Simulation summary

Compound; Space group; System; Theory; Electron work function [eV]
ScMgPd2Ga2 (10-10); No. 164; PdGa-terminated, with PdGa beneath; r2SCAN; 4.33